{"formula": "CsTlCuCl4", "sg": "P21/m", "xc": "r2SCAN+U+rVV10", "electric field gradient Vzz at Cs [×10²¹ V/m²]": -0.46, "asymmetry parameter of the electric field gradient at Cs": 0.10, "magnitude of the Cs quadrupole coupling constant [MHz]": 0.038, "highest-frequency Cs NQR line [MHz]": 0.008, "electric field gradient Vzz at Tl [×10²¹ V/m²]": 8.10, "asymmetry parameter of the electric field gradient at Tl": 0.33}
{"formula": "La2Pd4AlSn", "sg": "P-3m1", "xc": "r2SCAN", "electric field gradient Vzz at La [×10²¹ V/m²]": -7.55, "asymmetry parameter of the electric field gradient at La": 0.00, "magnitude of the La quadrupole coupling constant [MHz]": 37.6, "highest-frequency La NQR line [MHz]": 8.06, "electric field gradient Vzz at Al [×10²¹ V/m²]": 3.65, "asymmetry parameter of the electric field gradient at Al": 0.00}
{"formula": "TlHgIrF6", "sg": "P-31c", "xc": "r2SCAN", "electric field gradient Vzz at Tl [×10²¹ V/m²]": -2.13, "asymmetry parameter of the electric field gradient at Tl": 0.00, "electric field gradient Vzz at F [×10²¹ V/m²]": 13.0, "asymmetry parameter of the electric field gradient at F": 0.80}
{"formula": "Ca2Pt4InSn3", "sg": "P-4m2", "xc": "r2SCAN", "electric field gradient Vzz at Ca [×10²¹ V/m²]": 0.74, "asymmetry parameter of the electric field gradient at Ca": 0.23, "magnitude of the Ca quadrupole coupling constant [MHz]": 0.733, "highest-frequency Ca NQR line [MHz]": 0.156, "electric field gradient Vzz at In [×10²¹ V/m²]": -4.10, "asymmetry parameter of the electric field gradient at In": 0.00}
{"formula": "MgSc2TaN4", "sg": "P2/m", "xc": "r2SCAN", "electric field gradient Vzz at Mg [×10²¹ V/m²]": 0.13, "asymmetry parameter of the electric field gradient at Mg": 0.40, "magnitude of the Mg quadrupole coupling constant [MHz]": 0.622, "highest-frequency Mg NQR line [MHz]": 0.181, "electric field gradient Vzz at Ta [×10²¹ V/m²]": -15.3, "asymmetry parameter of the electric field gradient at Ta": 0.21}
{"formula": "BaLaAgSe3", "sg": "Pnma", "xc": "r2SCAN+rVV10", "electric field gradient Vzz at Ag [×10²¹ V/m²]": 3.91, "asymmetry parameter of the electric field gradient at Ag": 0.32, "electric field gradient Vzz at Ba [×10²¹ V/m²]": -2.82, "asymmetry parameter of the electric field gradient at Ba": 0.65, "magnitude of the Ba quadrupole coupling constant [MHz]": 16.1, "highest-frequency Ba NQR line [MHz]": 8.59}
{"formula": "cryolite-type Na3TiF6", "xc": "r2SCAN+U", "electric field gradient Vzz at Ti [×10²¹ V/m²]": 8.29, "asymmetry parameter of the electric field gradient at Ti": 0.19, "magnitude of the Ti quadrupole coupling constant [MHz]": 49.5, "highest-frequency Ti NQR line [MHz]": 10.6}
{"formula": "Mg2CuAl", "sg": "P4mm", "xc": "r2SCAN", "electric field gradient Vzz at Cu [×10²¹ V/m²]": 0.78, "asymmetry parameter of the electric field gradient at Cu": 0.00, "magnitude of the Cu quadrupole coupling constant [MHz]": 4.15, "highest-frequency Cu NQR line [MHz]": 2.07, "electric field gradient Vzz at Al [×10²¹ V/m²]": -0.16, "asymmetry parameter of the electric field gradient at Al": 0.00}
{"formula": "Y3AgAu2Zn2In", "sg": "Amm2", "xc": "r2SCAN", "electric field gradient Vzz at Ag [×10²¹ V/m²]": -3.18, "asymmetry parameter of the electric field gradient at Ag": 0.52, "electric field gradient Vzz at Zn [×10²¹ V/m²]": -2.31, "asymmetry parameter of the electric field gradient at Zn": 0.30, "magnitude of the Zn quadrupole coupling constant [MHz]": 6.81, "highest-frequency Zn NQR line [MHz]": 2.01}
{"formula": "AuBe5-type GdCu5", "xc": "r2SCAN", "electric field gradient Vzz at Gd [×10²¹ V/m²]": -0.16, "asymmetry parameter of the electric field gradient at Gd": 0.00, "magnitude of the Gd quadrupole coupling constant [MHz]": 4.91, "highest-frequency Gd NQR line [MHz]": 2.45}
{"formula": "CrFe2B4", "sg": "Immm", "xc": "r2SCAN", "electric field gradient Vzz at Cr [×10²¹ V/m²]": 2.87, "asymmetry parameter of the electric field gradient at Cr": 0.77, "magnitude of the Cr quadrupole coupling constant [MHz]": 10.4, "highest-frequency Cr NQR line [MHz]": 5.70, "electric field gradient Vzz at Fe [×10²¹ V/m²]": -4.76, "asymmetry parameter of the electric field gradient at Fe": 0.09}
{"formula": "Mg8Ru", "sg": "I4/mmm", "xc": "r2SCAN", "electric field gradient Vzz at Ru [×10²¹ V/m²]": -0.36, "asymmetry parameter of the electric field gradient at Ru": 0.00, "magnitude of the Ru quadrupole coupling constant [MHz]": 3.96, "highest-frequency Ru NQR line [MHz]": 1.19}